Ba migration along O-Si⁴⁺-O at the Si(111)/SiO2 interface under -2.4% strain (model A, around site 22, Si-O-Si angles 141° and 128°)
functional: PET-MAD (a learned potential)
E_form vs. the atom in crystalline Si: -4.06 eV
final-state energy relative to the initial state of the hop: -0.0198 eV

hop of sulfur along Si(III)-O-Si(IV) at the interface between silicon (110) and SiO2 (structural model C, across site 12 with a bond angle of 136° at O)
functional: r2SCAN (VASP, on a learned potential's structure)
final-state energy relative to the initial state of the hop: -0.138 eV
activation barrier Ea for the diffusion jump: 0.851 eV